First-principles data

Q: What does r2SCAN+rVV10 give for the reaction O-GaEt2* + OH → O-GaEt(OH)* + Et (ligand's substitution by a radical; following O-H* + GaEt3 → O-GaEt2* + C2H6; the grafted Ga is bonded to one O and one OH of the surface) on α-cristobalite SiO2(101) with 4.9 single silanols per nm² (1.63 nm² cell)?
A: The bond distance of the new Ga-O bond in the product state is 1.83 Å.